U2BiN2 (space group I4/mmm, no. 139)
functional: HISS
magnetic moment: 0.8 μB/atom

V5B2Ge (space group I4/mcm)
functional: r²SCAN
lattice constant a: 5.787 Å
unit cell dimension c: 10.82 Å